DFT results

formula, system, method, remark, mean phonon-defect scattering rate from the force-constant change alone (2 THz) [ns⁻¹], mean phonon-defect scattering rate from the force-constant change alone (3 THz) [ns⁻¹], mean phonon-defect scattering rate from the force-constant change alone (4 THz) [ns⁻¹], mean phonon-defect scattering rate from the force-constant change alone (6 THz) [ns⁻¹], mean phonon-defect scattering rate from the force-constant change alone (8 THz) [ns⁻¹], mean phonon-defect scattering rate from the force-constant change alone (12 THz) [ns⁻¹]
4H-silicon carbide, "iron incorporated on the silicon sublattice (Fe_{Si}), 4H polytype, hexagonal (h) Si site, neutral, 1e20 defects/cm³", HSE06 (partly with r2SCAN force constants) + T-matrix and Boltzmann transport, "the same calculation in r2SCAN missed its lab check; from a small supercell, whose images affect the defect strongly", 0.038, 0.19, 0.60, 3.0, 15, 26